Computed values

At the rev-vdW-DF2 level, the reaction SiH2I2* → SiHI2* + H* on Ru/Si-terminated CsCl-type RuSi(110) precovered with 6.2 CO per nm² (0.97 nm² cell) shows a Si-H distance in the transition state (breaking bond) of 3.28 Å, a magnitude of the transition state's imaginary frequency (rigid slab) of 383 cm-1, a net Bader charge on the adsorbate in the transition state of -0.32 e and a zero-point correction to the forward barrier of -0.02 eV.